Computed values

| crystal | space group | case | theory | remark | result |
|---|---|---|---|---|---|
| 4H-SiC | - | Mgᵢ, 4H phase, in the +2 charge state | hybrid DFT (HSE06) | from a small supercell, whose images affect the defect strongly | on-site spring constant k_min of magnesium in the most compliant direction 17.8 eV/Å²; Mg self-force constant in the principal direction of intermediate stiffness 26.1 eV/Å²; on-site force constant of Mg along the stiffest direction 26.1 eV/Å² |
| AlSb | F-43m | Mg on Al's site, charge -1 | DFT (PBEsol) | - | on-site IFC of Mg (isotropic) 5.7 eV/Å² |
| C | No. 227 | Mgᵢ, net charge +2 e | hybrid DFT (HSE06) | from a small supercell, whose images affect the defect strongly | on-site IFC of Mg (isotropic) 60.8 eV/Å² |
| zinc-blende Ge₀.₅Si₀.₅ | - | Mg_Ge, ordered host lattice, charge-neutral defect, N↑ − N↓ = 2 | hybrid DFT (HSE06) | rough, as its electronic state depends on the k-points | on-site spring constant k_min of magnesium in the most compliant direction 5.2 eV/Å²; Mg self-force constant in the principal direction of intermediate stiffness 5.2 eV/Å²; on-site force constant of Mg along the stiffest direction 8.5 eV/Å² |